Within r2SCAN, a (1 0 1) slab of AlNbRh2 (space group P4/mmm, #123) is found to have a surface energy of 2.67 J m-2.

Chevrel phase InMo6Se8 (space group R-3) was studied in r2SCAN, where its B0 equals 38 GPa.

MnW8Ti (space group R-3m, #166) (double counting: fixed, bands: r2scan, kelvin: 600) was studied in r²SCAN+DMFT at 600 K with a fixed double counting, where its magnetic-ion contribution to the states at the poorer edge of the DMFT gap (0 if there is no gap or a wide band sets it) equals 0.00 %.

Within r2SCAN, IrFe2Mn (space group Amm2, #38) is found to have a net magnetization of 2.50 μ_B/atom.

Within r2SCAN, CuAgBaSiSe4 (space group I-4, #82) is found to have a r2SCAN electronic dielectric constant of 7.10.

Within r2SCAN, NbSi2N4 (space group P6_3/mmc, #194) is found to have a shear modulus of 79 GPa and a modulus of elasticity of 189 GPa.

Ag3SbO3 (space group R-3, #148) was studied in r²SCAN+rVV10, where its atomic volume equals 15.0 Å³/atom.

Within r2SCAN, a (01-15) slab of HfN (space group R-3m, #166) is found to have a vacuum work function of 3.29 eV. In experiments on HfN (Fm-3m), the work function is 3.7 eV.